PBEsol gives rhombohedral SrIn$_2$P$_2$ [R$\bar{3}$m] (remark: doubtful: the gap is so narrow that the bands may be inverted) an electron effective mass m* of 0.05 mₑ. r2SCAN gives tetragonal NaAgS [P4/nmm] an electron effective mass m* of 0.18 mₑ. LDA gives tetragonal K$_2$Mg$_2$SbP [P4mm] (SL with (m, n) = (1, 1)) an electron effective mass m* of 0.17 mₑ. rMGGAC gives tetragonal AgH$_4$MoNSe$_4$ [I$\bar{4}$] an electron effective mass m* of 1.49 mₑ. r²SCAN+D3(BJ) gives rhombohedral CaPbF$_6$ [R$\bar{3}$] an electron effective mass m* of 1.05 mₑ. HSE06 gives NaCu3SSe [P3m1] an electron effective mass m* of 0.37 mₑ. PBEsol predicts that monoclinic Na$_2$In$_2$OSe$_3$ [C2] has an electron effective mass m* of 0.20 mₑ. PBEsol predicts that trigonal LiTlZrF$_6$ [P312] has an electron effective mass m* of 1.26 mₑ. AM05 predicts that triclinic HgTlAlSeTe$_3$ [P1] (remark: doubtful) has an electron effective mass m* of 0.20 mₑ. TM predicts that Zn2GeSiP4 [I-42m] has an electron effective mass m* of 0.20 mₑ. r2SCAN predicts that Pb3Sn3Se2Te4 [C2/m] (remark: doubtful) has an electron effective mass m* of 0.14 mₑ. r2SCAN gives GaAl2P2As [I-4m2] (remark: doubtful) an electron effective mass m* of 0.34 mₑ. PBEsol predicts that monoclinic Pb$_2$SnZnSe$_4$ [Pm] has an electron effective mass m* of 0.44 mₑ. r2SCAN predicts that rhombohedral Al$_7$As$_4$Sb$_3$ [R3m] (remark: doubtful) has an electron effective mass m* of 0.15 mₑ. r²SCAN+D3(BJ)-ATM predicts that hexagonal BaCaBO$_3$F [P$\bar{6}$] has an electron effective mass m* of 0.53 mₑ. LDA gives trigonal RbSrBiBr$_6$ [P312] an electron effective mass m* of 0.73 mₑ. PBEsol predicts that rhombohedral NaIrSe$_2$ [R$\bar{3}$m] has an electron effective mass m* of 0.26 mₑ. MS-B86bl predicts that K2BaSrI6 [C2/m] has an electron effective mass m* of 0.94 mₑ. r²SCAN+D3(BJ) predicts that triclinic SiAsS [P$\bar{1}$] has an electron effective mass m* of 0.67 mₑ. MVS predicts that cubic LiTaIrIn [F$\bar{4}$3m] has an electron effective mass m* of 0.49 mₑ. r²SCAN+D3(BJ) predicts that triclinic AgAlGeSe$_3$S [P1] has an electron effective mass m* of 0.24 mₑ. r²SCAN+D4+SOC gives triclinic Ag$_2$Zn$_2$In$_2$TeSe$_5$ [P1] an electron effective mass m* of 0.07 mₑ. r2SCAN gives rhombohedral CsNa$_2$InCl$_6$ [R3] an electron effective mass m* of 0.82 mₑ. r2SCAN predicts that monoclinic Al$_4$Si$_3$GeP$_4$ [Cm] has an electron effective mass m* of 0.31 mₑ. HSE06 predicts that K2SrI4 [C2/m] has an electron effective mass m* of 0.35 mₑ. PBEsol predicts that hexagonal KCdP [P6$_3$/mmc] has an electron effective mass m* of 0.05 mₑ. r2SCAN predicts that rhombohedral Ir$_4$Bi$_4$SeS$_3$ [R3] has an electron effective mass m* of 0.40 mₑ. WC gives monoclinic Zn$_2$PCl$_2$ [C2/m] an electron effective mass m* of 0.35 mₑ. r²SCAN+rVV10 predicts that monoclinic PtGeS$_2$Se [C2/m] has an electron effective mass m* of 0.40 mₑ. AK13 predicts that trigonal RbScZnCl$_6$ [P312] (remark: doubtful) has an electron effective mass m* of 5.96 mₑ. r2SCAN gives Ga4GeP2Se [I-42m] an electron effective mass m* of 0.33 mₑ. r²SCAN+SOC gives In4P3Sb [Pmm2] (remark: doubtful: the gap is so narrow that the bands may be inverted) an electron effective mass m* of 0.04 mₑ.